Simulation summary

1. Al2PAs [R3m], Cd substituting for Al (next to 4 As), 1 in 16: HSEsol computed largest eigenvalue gap in the neighborhood of the Fermi level 1.414 eV, computed HOMO-LUMO gap 0.000 eV
2. ordered Sn0.5Si0.5O2 [Cmmm, orthorhombic], neutral Li_i, 24-atom cell: LDA computed largest eigenvalue gap in the neighborhood of the Fermi level 1.950 eV, computed HOMO-LUMO gap 0.000 eV
3. ordered Cd0.75Zn0.25S0.25Se0.75 [R3m, rhombohedral], neutral V_Cd, 32-atom cell: r²SCAN+D3(BJ)-ATM (remark: doubtful: the moment doesn't fit the electron count, so bands are partly filled on this k-mesh) computed largest eigenvalue gap in the neighborhood of the Fermi level 1.226 eV, computed HOMO-LUMO gap 0.000 eV
4. YScSiO5 [C2, monoclinic]: r²SCAN+rVV10 computed largest eigenvalue gap in the neighborhood of the Fermi level 5.127 eV, computed HOMO-LUMO gap 5.127 eV